At the r2SCAN level, a Rh2Ru(103) slab (I4/mmm) shows a surface energy σ of 2.4 J/m2.